When Si substituting for Hf (SiHf) in monoclinic hafnium dioxide (neutral, Si relaxed off the site, 1e20 defects/cm³) is calculated with r²SCAN + T-matrix and Boltzmann transport (remark: this method missed its lab check; the host's anharmonic force constants fit less well than usual), the mean inverse phonon lifetime at 1.5 THz from defect-induced force-constant changes alone is 14 ns⁻¹, the mean inverse phonon lifetime at 2 THz from defect-induced force-constant changes alone is 84 ns⁻¹, the mean inverse phonon lifetime at 3 THz from defect-induced force-constant changes alone is 91 ns⁻¹, the mean inverse phonon lifetime at 4 THz from defect-induced force-constant changes alone is 97 ns⁻¹, the mean inverse phonon lifetime at 6 THz from defect-induced force-constant changes alone is 110 ns⁻¹ and the mean inverse phonon lifetime at 8 THz from defect-induced force-constant changes alone is 150 ns⁻¹.

We ran r2SCAN on a Ga atom (bonded to 4 O; 3.68 Å from the defect) at an O vacancy holding one H (charge -1; as H on metal; the missing O was bonded to 2 In and 1 Zn; nearest metals In at 1.6 Å, In at 1.8 Å, Zn at 2.2 Å, Zn at 2.6 Å and In at 3.4 Å) in low-density amorphous structure of InGaZnO4 at 5.24 grams per cubic centimetre (remark: such values missed their lab check; a learned potential made the glass; metals trap two of the electrons, and in HSE06 such forms are almost never as stable as charge +1; the sign means little, as η is near 1) and found that its ⁷¹Ga quadrupolar coupling constant C_Q is -7.6 MHz and its quadrupolar asymmetry parameter η_Q is 0.90.

We ran RPBE//rev-vdW-DF2 on the reaction 11/2 AlH3(N(CH3)3)(g) + TaCl5(g) → Al3Ta(s) + 5/2 AlHCl2(g) + 11/2 N(CH3)3(g) + 7 H2(g) (remark: this method missed its lab check, putting depositions too far uphill) and found that its reaction energy (electronic) is -2.69 eV, its reaction free energy at 200 °C with each gas at 1 bar is -8.15 eV, its reaction free energy at 300 °C with each gas at 1 bar is -9.19 eV and its reaction free energy at 400 °C with each gas at 1 bar is -10.25 eV.

We ran a collision-limit estimate on ωB97M-V//PBE0-D3(BJ) with Lindemann falloff on the gas-phase reaction Zn(C2H5)Cl → ZnCl + C2H5 (remark: not checked against measurements) and found that its log10 of the upper-bound first-order rate constant (s⁻¹) at 300 °C under 100 Pa of N2 is -8.3.

We ran r²SCAN+rVV10 on the zinc-blende phase of Al0.67Sc0.33N in which titanium substitutes for 2.08% of the cations and carbon for 2.08% of the anions (stress-free, one quasi-random Al31Sc16TiCN47 cell) and found that its Bader charge of Al (average) is 2.48 e, its Bader charge of Sc (average) is 1.87 e, its Bader charge of Ti (average) is 1.91 e, its Bader charge of N (average) is -2.26 e and its Bader charge of C (average) is -2.56 e.

When the reaction Mo(C6H6)(CO)2* → Mo(C6H6)(CO)* + CO* on Mo(110) is calculated with rev-vdW-DF2 (remark: this method puts whole depositions too far uphill; close to its periodic image, so may depend on the cell's size), the energy of reaction with all species adsorbed separately is -0.06 eV.

When a freestanding TiO2 thin film with (100) surfaces and 10 cation layers derived from the orthorhombic α-PbO2-type structure (Pbcn) (indexed on a 4.5 × 5.5 × 4.9 Å cell, bare) is calculated with r²SCAN+rVV10 (remark: the same calculation in HSE06 missed its lab check; the k-mesh can miss a band edge), the IE from the bulk valence band edge (two-face mean) is 8.15 eV.

We ran PBE0-D3(BJ)//ωB97X-D3(BJ) on the gas-phase DI channel e⁻ + AuCl(CO) → 2e⁻ + Au(CO)⁺ + Cl (remark: not checked against measurements) and found that its thermodynamic threshold energy at 0 K is 12.24 eV.

When the aqueous Al(OH)2(H2O)-NHAl(OH)2(H2O) + OH⁻ reaction (Al–N cleavage, AlN cluster model) (3 further explicit waters, etchant at 1 mol/L, hydrolysis) is calculated with LC-ωPBE-D3(BJ)/SMD//B3LYP-D4 (remark: this method missed its lab check; the change with temperature is unreliable; the metal has fewer neighbors than in many solids, so may react far more easily than its film; the metal may hold too few waters; ωB97M-V's barriers on metals are below measured ones; forms with a further bridge, which can be much lower, were left out), the log10 k (Eyring, per bond, k in s⁻¹, 80 °C, 1 M etchant) is 4.7.

When a free-standing 0.84 nm thick (10-10) film of MoP (P-6m2) (6 atomic layers, unlike faces with the top one P-terminated, with 9.7 H atoms/nm² adsorbed in an ordered layer on the top face) is calculated with RPBE on rescaled r²SCAN geometries (remark: not checked against measurements), the hydrogen adsorption energy ΔE_ads per adatom (referenced to ½ H2, negative if favorable, without zero-point correction) is -0.20 eV.

When an O atom (bonded to 2 In and 2 Zn; 3.15 Å from the defect) at an O vacancy holding two H (charge +2; as one H on metal and a hydroxyl; the missing O was bonded to 4 In; nearest metals In at 2.0 Å, In at 2.1 Å, In at 2.4 Å, In at 2.6 Å and In at 3.5 Å) in amorphous In-Zn-O with In:Zn = 1:1 is calculated with LAK on r²SCAN geometries (remark: such values missed their lab check; a learned potential made the glass; the sign means little, as η is near 1), the ¹⁷O quadrupolar coupling constant C_Q is 1.42 MHz.

We ran r²SCAN ΔSCF on HSE06 geometries on a Si atom (bonded to 4 O at 1.60 to 1.62 Å; 5.8 Å into the amorphous SiO2 from the interface) in a stack of amorphous SiO2 with a monoclinic ZrO2(001) overlayer (remark: atoms' shifts narrowly missed their lab check; one small model of the interface; the frozen core made Si's shifts 12% too large in test molecules) and found that its Si 2p XPS peak shift towards higher binding energy from the average position inside the amorphous SiO2 is -0.17 eV.

When an isolated Ne⁰–Br⁰ atom pair (lowest electronic state found, relative to the separate atoms) is calculated with scalar-relativistic LDA (remark: not checked against measurements), the interaction potential at an internuclear distance of 1.6 Å is 5.084 eV, the interaction potential at an internuclear distance of 1.8 Å is 2.218 eV, the interaction potential at an internuclear distance of 2 Å is 0.878 eV, the interaction potential at an internuclear distance of 2.2 Å is 0.292 eV, the interaction potential at an internuclear distance of 2.4 Å is 0.055 eV and the interaction potential at an internuclear distance of 2.6 Å is -0.029 eV.

We ran B3LYP-D4/C-PCM on the fourth transition state in the aqueous oxidation of the Ge-Ge bond of GeF3-GeH3 (a cluster model of germanium) by H2O2 (3 further explicit waters, etchant at 1 mol/L, multistep oxidation; at this point: Ge-O forms, O-O breaks and H transfer) and found that its Ge–Ge distance to the leaving group is 4.856 angstrom, its abs(ν_imag) is 497 1/cm, its internuclear distance of the nascent Ge–O bond is 2.318 angstrom and its ∠(incoming group···central atom–leaving group) is 21 degrees.

When the mean line of the regular O atoms inside the amorphous SiO2 in a stack of nitrided SiO2/4H-SiC(11-20) is calculated with r²SCAN ΔSCF on HSE06 geometries (remark: one small model of the interface), the O 1s CEBE (zero at E_V of 4H-SiC, scale calibrated to one measured line) is 531.55 eV.

We ran optB88-vdW//rev-vdW-DF2 on the reaction 5/6 NbSi2(s) + Nb(CH3)3Cl2(g) → 11/6 NbC(s) + 7/6 SiC(s) + 1/2 SiCl4(g) + 9/2 H2(g) (remark: this method missed its lab check, putting depositions too far uphill) and found that its reaction energy (electronic) is -1.41 eV, its reaction free energy at 200 °C with each gas at 1 bar is -4.04 eV, its reaction free energy at 300 °C with each gas at 1 bar is -4.41 eV and its reaction free energy at 400 °C with each gas at 1 bar is -4.79 eV.

When SiH3 on Ru(10-15) is calculated with rev-vdW-DF2 (remark: some starts fell apart, so it may be short-lived), the adsorbate net charge from Bader charge analysis is 0.13 e, the work function change upon adsorption at one adsorbate per 1.35 nm² is -0.01 eV and the highest unscaled harmonic adsorbate frequency ω_max is 2138 1/cm.

When an O atom (neighbours Zn at 2.05 Å (which has 4 O), In at 2.16 Å (5 O), In at 2.32 Å (5 O), In at 2.32 Å (5 O)) in non-crystalline In–Ga–Zn oxide with [In]:[Ga]:[Zn] = 2:1:2 (defect-free, quenched sample 1) is calculated with LAK ΔSCF on r²SCAN geometries (remark: not checked against measurements; a learned potential made the glass), the O 1s XPS binding energy shift vs. the mean over O atoms in the defect-free film is -0.56 eV.

We ran HSE06-D3(BJ)//r²SCAN+rVV10 on the etch step HBr(g) → Br (on 1 Zr) + H (on 1 O) (HBr splitting its H-Br bond, starting over Zr and O) on fluorinated monoclinic ZrO2(-111), with 18.0 F per nm² (1.33 nm² cell) (remark: a surface atom is also pulled from its site; the surface is metastable, as it has a lower form) and found that its calculated thin-slab band gap including surface states with the products adsorbed is 4.72 eV.

When the Ni(C2H4)(CO)2⁻ + CO channel of dissociative attachment to Ni(C2H4)(CO)3 in the gas phase is calculated with B2GP-PLYP-D3(BJ)//ωB97X-D3(BJ) (remark: not checked against measurements; the double hybrid and the other functionals disagree), the thermodynamic threshold energy at 0 K is 1.15 eV.

When the first transition state in the aqueous cleavage of the Si-O bond of Si(NH2)2(OH)-OSiH3 (a cluster model of silicon oxynitride) by OH⁻ (3 further explicit waters, etchant at 1 mol/L, associative path; at this point: Si-O forms and H transfer) is calculated with ωB97M-V/SMD//B3LYP-D4, the Wiberg bond index of the Si–O bond to the leaving group is 0.58, the partial charge on the central Si from IAO population analysis is 1.78 e, the q_IAO(leaving O) is -1.04 e and the Wiberg bond order of the Si–O bond being formed is 0.30.

We ran rev-vdW-DF2 on Co(CH2CHCH2)(CO)* dissociation into Co(CH2CHCH2)* and CO* on the Co/Si-terminated CoSi(100) surface and found that its d(Co–C) at the transition state for the bond being cleaved is 2.37 angstrom, its magnitude of the TS imaginary frequency with the slab atoms held fixed is 121 1/cm, its net charge on the adsorbate at the saddle point (Bader partitioning) is -0.46 e and its zero-point energy correction to the forward activation energy is 0.03 eV.

When a single molybdenum adatom on Cu(100) whose surface layer is a quarter Mg is calculated with transition-state theory on PBEsol with r²SCAN+rVV10's prefactor (remark: not checked against measurements; the adatom is metastable, as it's lower once it enters or rearranges the surface; the added element's arrangement is assumed), the adatom hop rate per path along the easy diffusion direction at 25 °C is 9.8 s⁻¹, the adatom hop rate per path along the easy diffusion direction at 100 °C is 2000 s⁻¹, the adatom hop rate per path along the easy diffusion direction at 250 °C is 840000 s⁻¹ and the adatom hop rate per path along the easy diffusion direction at 400 °C is 2.4e+07 s⁻¹.

We ran r²SCAN+rVV10 on a (0001)-cut slab of B4 (wurtzite, P63mc) AlN with 3 cationic layers and vacuum on both sides (bare, faces named by its polarization as cut) (remark: not checked against measurements; the film left that phase as it relaxed, and what it became depends on the search; the k-mesh can miss a band edge) and found that its ionization energy at the positive polar face is 5.86 eV, its E_vac − E_VBM at the negative polar surface is 5.86 eV, its electron affinity (positive polarization face) is 1.37 eV, its electron affinity of the negative polar surface is 1.37 eV and its calculated band gap (counting any surface states) is 4.49 eV.

We ran rev-vdW-DF2 on the reaction SiF3N(CH3)2* → SiF2N(CH3)2* + F* on Si-terminated C54-TiSi2(111) (remark: the saddle is mainly another motion than the bond's breaking) and found that its d(Si–F) at the transition state for the bond being cleaved is 1.68 angstrom, its magnitude of the TS imaginary frequency with the slab atoms held fixed is 27 1/cm, its net charge on the adsorbate at the saddle point (Bader partitioning) is -0.72 e and its zero-point energy correction to the forward activation energy is -0.01 eV.

When gaseous WMe3 (name: trimethyltungsten) is calculated with ωB97X-D3(BJ), the zero-point energy correction is 2.826 eV.

When an ordered monolayer of the phosphonic acid C11H23O3P (R-PO(OH)2 → RPO3H* + H*, R = undec-10-enyl, H* on a surface anion) on alpha-phase Al2O3 with a clean exposed (0001) plane (2.56 molecules per nm², 1 per cell) is calculated with r²SCAN+rVV10 on rev-vdW-DF2 geometries (remark: this kind of calculation missed its lab check; such changes were mostly too negative; protons moved, so the layer isn't quite the equation's product; includes a rearrangement of the surface), the coating-induced work function change Δφ from the vacuum level shift under flat-band conditions is -0.20 eV.

When the reaction [Cr(H2O)6]³⁺ + F⁻ ⇌ [CrF(H2O)5]²⁺ + H2O in aqueous solution is calculated with r²SCAN-D4/SMD//B3LYP-D4 with no outer waters (remark: the same calculation in ωB97M-V/SMD missed its lab check; the method's mean absolute error on like measurements is 8.8 log units), the log10 of the association constant at 25 °C is 26.2.

We ran rev-vdW-DF2 on the reaction Ni(Me-amd)2* → Ni(CH3NC(CH3)NCH2)(Me-amd)* + H* on Al/Ni-terminated NiAl(110) (Me-amd: N,N'-dimethylacetamidinate) and found that its d(C–H) at the transition state for the bond being cleaved is 1.58 angstrom, its magnitude of the TS imaginary frequency with the slab atoms held fixed is 854 1/cm, its net charge on the adsorbate at the saddle point (Bader partitioning) is -2.08 e and its zero-point energy correction to the forward activation energy is -0.16 eV.

We ran LC-ωPBE-D3(BJ)/SMD//B3LYP-D4 with no outer waters on the aqueous equilibrium [CdCl3(H2O)3]⁻ + Cl⁻ ⇌ [CdCl4]²⁻ + 3 H2O (remark: the same calculation in ωB97M-V/SMD missed its lab check; the method's mean absolute error on like measurements is 8.8 log units) and found that its log10 of the association constant at 25 °C is 12.0.

We ran ωB97M-V/SMD//B3LYP-D4 on aqueous Si-O scission with HF as the etching species (Si(OSiH3)3-OSiH3 cluster for SiO2) (3 further explicit waters, etchant at 1 mol/L, associative path) (remark: this method missed its lab check; in ωB97M-V/SMD it lies below a neighboring minimum, so is no barrier from that side) and found that its relative Gibbs energy of TS2 (hydrogen transfer, 25 °C, separated reactants as zero) is 52.3 kJ/mol and its free energy of the third transition state (Si-O bond breaking) with respect to the isolated reactants at 25 °C is 50.2 kJ/mol.

When the gas-phase dissociation TiHF3 → TiHF2 + F is calculated with ωB97M-V//ωB97X-D3(BJ) (remark: not checked against measurements), the bond strength (BDE, 0 K) is 5.81 eV.